Task: estimate the DD-RSH-CAM result for Gd substituting for Si in GeSi3 (space group P-4m2) (at the 2g position of the ordered alloy, a site surrounded by 2 Si and 2 Ge atoms at 2.38 Å on average).
Answer: nearest-neighbour distance dNN of Gd (neighbour: Ge), charge +1 2.72 Å, magnitude of the Gd displacement from its lattice site for defect charge +1 1.00 Å, nearest-neighbour distance dNN of Gd (neighbour: Ge), charge 0 2.74 Å, magnitude of the Gd displacement from its lattice site for defect charge 0 0.90 Å, nearest-neighbour distance dNN of Gd (neighbour: Si), charge -1 2.80 Å and magnitude of the Gd displacement from its lattice site for defect charge -1 0.99 Å